Calculated properties

HSE06 hybrid DFT run on bixbyite indium oxide, N_{O}, charge +2, spin 1/2, about C1 symmetry, nucleus: In with 5 O at 2.09 to 2.19 Å, 3.45 Å from the atom with the most spin (remark: the isotropic part lacks core polarization) finished: A(¹¹⁵In) principal value (smallest in magnitude) = -14.2 MHz, principal ¹¹⁵In hyperfine coupling constant of intermediate magnitude = -16.7 MHz, principal ¹¹⁵In hyperfine coupling constant of largest magnitude = -17.5 MHz